Q: What does PBEsol give for monoclinic AuAg2Se2 in #12?
A: The mean distance from the Se site to its 4 nearest neighbours is 2.565 Å.

Task: estimate the PBEsol result for monoclinic GaBiSe2 in #15.
Answer: mean distance from the Se site to its 4 nearest neighbours 2.641 Å